DFT results

With DFT-PBE, we obtain for the (112̄0) VTaC₂ surface (R3̄m) (d_slab = 9.2 Å) an E_vac − EF of 4.12 eV.
With PET-OMat-S (machine-learned potential), we obtain for LaCu4Ni (Cmmm) a bulk elastic modulus of 104 GPa.
Calculations on Sc₂AlInO₆ (R3) with DFT-PBE yield an enthalpy of formation of -2.85 eV/atom.
Calculations on the (100) HfTi₂ surface (C2/m) (d_slab = 10.6 Å) with DFT-PBE yield a surface formation energy of 2.05 J m⁻².